Sb, (10-11) film, about 11 Å thick, with In for the outermost Sb
functional: LDA
remark: doubtful: a label or description may not fit the structure that was computed
vacuum work function: 3.96 eV

trigonal ZrSn2SSe5 (P3m1), indium dopant on a tin site (InSn) (site 2 of 2), site fraction 1/8
functional: PBE+D3(BJ)
energy of substitution: 0.48 eV

trigonal mercury telluride(10-10) surface (P3_221), 11.0-Å-thick slab
functional: PBE
surface energy γ: 0.13 J m⁻²

monoclinic HfZrN2 (Pm)
functional: LDA
DOS within ~0.4 eV of EF: 0.311 states/eV per atom

Sr4Zr3SnO12 (P4/m)
functional: SevenNet-0+D3(BJ) (machine-learned potential)
largest normal-mode wavenumber at the simulation cell's Brillouin-zone center: 791.2 cm-1

trigonal InGa2As2Bi(11-20) surface (P3m1), 4.3-Å-thick slab
functional: PBEsol
calculated band gap Eg: 1.19 eV

2H-silver, neutral interstitial silver (Ag_i), 36-atom cell, chemical potentials of the pure elements
functional: EAM (force field)
formation energy: 3.45 eV

trigonal Mg4S2SeTe(11-20) surface (P3m1), 8.4-Å-thick slab
functional: PBEsol
surface energy γ: 0.41 J m⁻²